DFT results

According to rev-vdW-DF2, SiH$_2$I on the (321) surface of molybdenum (remark: some starts fell apart, so it may be short-lived) has a q$_{Bader}$(ads) of -0.58 e, an adsorption-induced work function change at a coverage of one adsorbate per 1.11 nm² of 0.29 eV and a largest harmonic frequency of the adsorbed species of 1424 cm⁻¹.
According to transition-state theory on r2SCAN+rVV10, the reaction [C6H6N]* + Mo(PhEt)2 → [C6H6N]Mo(PhEt)* + PhEt (Mo(PhEt)2 = bis(ethylbenzene)molybdenum) at a full inhibitor layer of aniline (bound by aniline + OH* → C6H6N* + H2O; 4.5 per nm²), less one molecule per cell, on a-Al$_2$O$_3$ with a surface OH coverage of 7.2 per nm² (10 Pa gas pressure, 1.11 nm² cell) (remark: not checked against measurements; from a constrained structure, not a true saddle; one patch of a glass that a learned potential made; the constraint may raise the top; the slab has a lower form; with estimated vibrations) has a log10(r$_{net}$ / s⁻¹) per site at 150 °C, competing reactions neglected of -38.9, a log10(r$_{net}$ / s⁻¹) per site at 250 °C, competing reactions neglected of -31.9 and a log10(r$_{net}$ / s⁻¹) per site at 350 °C, competing reactions neglected of -27.2.
At the r2SCAN+rVV10 level, the reaction [C2F3O2]* + Hf(NMe2)4 → NMe2* + [C2F3O2]Hf(NMe2)3* (Hf(NMe2)4 = tetrakis(dimethylamido)hafnium) at a full inhibitor layer of CF3COOH (bound by CF3COOH → C2O2F3* + ½ H2; 6.3 per nm²) on bare Ru(0001) (1.57 nm² cell) (remark: not checked against measurements; from a constrained structure, not a true saddle; its electronic state is in doubt) shows a ΔE$_{TS}$ (vs. separated reactants) of 4.78 eV.
At the HSE06 level, an O vacancy (charge +1; the missing O was bonded to 3 In and 1 Zn; nearest metals Zn at 1.8 Å, In at 2.0 Å, In at 2.3 Å, In at 2.5 Å and Ga at 3.6 Å) in amorphous InGaZnO$_4$ (remark: not checked against measurements; a learned potential made the glass) shows an excess energy over the mean of the next higher and next lower charge states (positive means never the ground state) of 0.75 eV.